r2SCAN+rVV10 run on hydroxyl-covered monoclinic HfO₂(001) with a bridging OH density of 7.6 × 10¹⁴ cm⁻², surface O atom (bonded to 2 Hf, and to Zr of the adsorbate; 0.5 Å below the adsorbate-free surface's top heavy atom; one of 2 alike) beside the adsorbed product of the step O-H* + ZrCp(NMe2)3 → O-Zr(C5H5)(NMe2)2* + HNMe2, coverage 0.95 × 10¹⁴ cm⁻² (remark: the product may have lower forms) finished: minimum O–Hf bond length = 2.08 Å, longest O-Hf bond distance = 2.15 Å, r(O_surf–Zr_ads) = 2.15 Å